The reaction Ge-Ge + H2S → Ge-SH + H-Ge of one molecule with one Ge-Ge bond in amorphous GeSe (at one 2.6 Å bond picked as typical, with the attacked Ge bonded to 3 Se and 1 Ge, and the leaving Ge to 2 Se and 1 Ge at angles of 94° and 103° to the bond) was studied in PBE0-D3(BJ) on r2SCAN+rVV10 geometries (remark: a learned potential made the glass), where its calculated Γ-point band gap of the cell before the molecule is introduced equals 1.92 eV and its calculated cell bandgap at the Γ point with the molecule adjacent, prior to reaction equals 1.99 eV.
Within PBE0-D3(BJ) on r2SCAN+rVV10 geometries, the reaction La-O + CH3OH → La-OCH3 + H-O of one molecule with one La-O bond in LaAlO3 in non-crystalline form (at one 2.37 Å La–O bond chosen for a low-energy product, with the attacked La bonded to 6 O and the leaving O bonded to 4 La at 96°, 115° and 138° to the bond) (remark: a learned potential made the glass; the molecule splits at another bond first; the attacked bond doesn't fully break) is found to have a calculated zone-center band gap of the reacted supercell of 6.05 eV.
Within PBE0-D3(BJ) on r2SCAN+rVV10 geometries, the reaction Ge-Se + HCl → Ge-Cl + H-Se of one molecule with one Ge-Se bond in GeSe2 in non-crystalline form (single typical site: bond length 2.38 Å, Ge under attack with 4 Se neighbors, departing Se with 2 Ge neighbors and a bond angle of 80°) (remark: a learned potential made the glass; the highest of 2 saddles) is found to have a calculated Γ-point band gap of the cell at the transition state of 2.27 eV.